Task: estimate the r2SCAN+rVV10 result for a free-standing (110) film of 5 cation layers cut from polar orthorhombic (Pmn21) HfO2 (indexed on a 3.4 × 5.1 × 3.8 Å cell, with 2 × (O replaced by NH) on each face per 47 Å² cell) (remark: not checked against measurements).
Answer: surface stress component parallel to the 7.23 Å lattice vector (positive = tensile) 3.84 N/m, in-plane surface stress normal to the 7.23 Å lattice vector (positive = tensile) 3.49 N/m and absolute shear surface stress along the 7.23 Å lattice vector 0.32 N/m